Compound; Space group; System; Theory; Remark; Result
InGaZnO₄; P2/m; gold-for-gallium substitution (Au_{Ga}), no cation disorder, net spin moment per supercell 0 μB in charge state 0 and 1 μB in charge state -1; r²SCAN; this method missed its lab check; "transition level above valence band (0/-1) 1.66 eV; transition level below conduction band (0/-1) 0.13 eV"
the reaction Ir(CH2CHCH2)(CO)2* → Ir(CO)2* + CH2CHCH2* on Ir(111); -; -; harmonic transition-state theory on r²SCAN+rVV10//rev-vdW-DF2; the same calculation in rev-vdW-DF2 missed its lab check on barriers; "log10 of the forward rate constant in s⁻¹ (200 °C) 3.9; log10 of the forward rate constant in s⁻¹ (300 °C) 5.5; log10 of the forward rate constant in s⁻¹ (400 °C) 6.6; log10 of the backward rate constant in s⁻¹ (300 °C, per site at unit coverages) 4.6"
cyclo[C(CH2CH3)(SiI3)CHCHCHCH] adsorbed on Ru/Si-terminated CsCl-type RuSi(110); -; -; detailed balance with unit sticking on optB88-vdW//rev-vdW-DF2; the same calculation in rev-vdW-DF2 missed its lab check on binding energies; "log10 of the desorption rate constant in s⁻¹ (200 °C) 3.4; log10 of the desorption rate constant in s⁻¹ (300 °C) 6.0; log10 of the desorption rate constant in s⁻¹ (400 °C) 7.7"
gaseous GaMe2(AsH3); -; name: (arsine)dimethylgallium; ωB97M-V//ωB97X-D3(BJ); -; "change in the cation's energy on relaxing from the neutral's geometry -0.99 eV; change in the anion's energy on relaxing from the neutral's geometry -0.49 eV"
hydroxylated (0001) surface of α-Al₂O₃ with a bridging OH density of 15.3 nm⁻²; -; "F atom (bonded to Ti; accepting 2 H bonds from O; one of 2 alike) of intact adsorbed TiF4, 0.73 nm⁻² coverage"; r²SCAN+rVV10; -; "bond length F-Ti 1.84 Å; shortest hydrogen-bond length from H to its acceptor (accepted from O) 1.83 Å; height above the adsorbate-free surface's top heavy atom 2.2 Å"
aqueous Ge(SiH₃)₃-SiH₃ + F⁻ reaction (Ge–Si cleavage, SiGe cluster model); -; extra explicit H2O: 3, etchant: 1 mol/L, pathway: direct, no adduct; ωB97M-V/SMD//B3LYP-D4; this method missed its lab check; "electronic energy of the reactant complex relative to the separated reactants -22.6 kJ/mol; electronic energy of the first transition state relative to the separated reactants (Ge-F forms and Ge-Si breaks) 117.6 kJ/mol; electronic energy of the intermediate relative to the separated reactants (with the bond broken and a new group on the center) 110.8 kJ/mol; electronic energy of the second transition state relative to the separated reactants (Ge-O forms and H transfer) 136.3 kJ/mol; electronic energy of the product complex relative to the separated reactants 14.9 kJ/mol"
wet-etch step in which aqueous HF₂⁻ cleaves the SiC or SiCO model cluster Si(OH)₃-CH₂SiH₃ at the Si-C bond; -; 2 further explicit waters, etchant at 1 mol/L, an alternative to the lowest path found, dissociative path; r²SCAN-D4/SMD//B3LYP-D4; this method missed its lab check; Gibbs energy barrier at 25 °C (largest rise from the reactants or any minimum reached first) 154.4 kJ/mol
4H-SiC; P63mc; Ba on C's site, on the 2b site with 4 Si neighbours at a mean 1.88 Å; r²SCAN with HSE06 band edges; the host's gap may be too narrow; "transition level above valence band (0/-1) 2.45 eV; transition level below conduction band (0/-1) 0.69 eV; transition level above valence band (-1/-2) 2.73 eV; transition level below conduction band (-1/-2) 0.41 eV"
methylated amorphous SiO₂ with 2.8 Si-CH₃/nm² and 1.4 OH/nm² (model of SiOCH); -; reaction O-H* + TiI4 → O-TiI3* + HI, cell footprint 1.45 nm², gas pressure set to 10 Pa; transition-state theory on optB88-vdW//r²SCAN+rVV10; "not checked against measurements; one patch of a glass that a learned potential made; the slab may have a lower form"; log10 of the rate constant of desorption of the gaseous product in s⁻¹ (250 °C) 12.5
the reaction BHF2* → BHF* + F* on Mo(110); -; -; r²SCAN+rVV10//rev-vdW-DF2; the same calculation in rev-vdW-DF2 missed its lab check; "activation barrier from the adsorbed reactant 0.33 eV; energy of the transition state relative to the gas-phase reactant -1.09 eV"
pristine W(110); -; "HfCl4 adsorbed on a full inhibitor layer of butyltrihydroxysilane (bound by Si(nBu)(OH)3 → SiC4H11O3* + ½ H2; 5.4 per nm²), less one molecule per cell,, cell footprint 1.48 nm², gas pressure set to 10 Pa"; transition-state theory on r²SCAN+rVV10; "not checked against measurements; the reference layer relaxed to a lower form; with estimated vibrations"; log10 of the equilibrium fractional coverage by the intact molecule, ignoring reactions (250 °C) -9.6
H₂O on the AlN(0001) surface with three F atoms per four top-layer Al; -; undissociated, 1.00 molecules/nm²; RPBE-D3//r²SCAN+rVV10; "not checked against measurements; the slab has an unscreened polarization field; a bond of the surface opens"; adsorption energy (negative if bound) -1.98 eV
Nb(NH₂) + O channel of gas-phase NbO(NH₂) dissociation; -; -; ωB97M-V//ωB97X-D3(BJ); not checked against measurements; bond dissociation energy at 0 K 7.21 eV
the gas-phase dissociative electron attachment e⁻ + TaFCl2 → TaFCl + Cl⁻; -; -; r²SCAN-D4//ωB97X-D3(BJ); "not checked against measurements; a ground state's spin is unsure"; thermochemical threshold energy at 0 K 1.38 eV
TaN; P6̄m2; vacancy-mediated aluminum diffusion, substitutional on the N site, paired with V_N; optB86b-vdW on r²SCAN geometries; "not checked against measurements; may not be converged with the cell's size"; solute-vacancy binding energy (positive if they attract) 0.76 eV
AlMe2(OiPr) adsorbed on bare monoclinic HfO2(-111); -; undissociated, 0.76 molecules/nm²; r²SCAN+rVV10; -; "shortest bond from adsorbate C to surface Hf 2.83 Å; shortest bond from adsorbate O to surface Hf 2.18 Å; shortest bond from adsorbate Al to surface O 1.77 Å; largest change in Al-O bond length on adsorption 0.156 Å; largest change in Al-C bond length on adsorption 0.084 Å; largest change in C-O bond length on adsorption 0.031 Å"